DFT results

According to r2SCANh, KGaSe2 (space group C2/c) (+0.8% biaxial strain in the (001) plane) has a calculated electronic band gap of 3.52 eV.
According to PET-OMAD-S (machine-learned potential), CaMgAgGa (space group F-43m) has a formation energy of -0.30 eV per atom.
According to r2SCAN, Hg2Zn3STe4 (space group #160) (remark: doubtful: differences from other cells or methods may come from unequal k-meshes, smearings or other settings) has a min. optical phonon freq. at Γ (imag. as negative) of 17.75 cm⁻¹.
According to AM05, NbPdGe (space group #107) has an electronic DOS in a window of about ±0.2 eV centered on the Fermi energy of 0.735 states/eV per atom and an average Fermi velocity of 3.235 10⁵ m/s.
According to PBEsol, LiGeNO (space group #59) has a calculated electronic band gap of 1.93 eV.
According to optB88-vdW, Fe2CoIr6 (space group #162) has a V/N of 13.7 Å^3/atom.
At the vdW-DF2 level, SrYAl4 (space group #216) shows an electronic DOS in a window of about ±0.4 eV centered on the Fermi energy of 0.554 states/eV per atom.
At the r2SCAN level, hexagonal cadmium selenide (under biaxial strain of -1.5% in the (11-20) plane, other dimensions fixed) shows a strain energy of 5.476 meV/atom and an average in-plane normal stress (+ tensile, − compressive) of -1.821 GPa.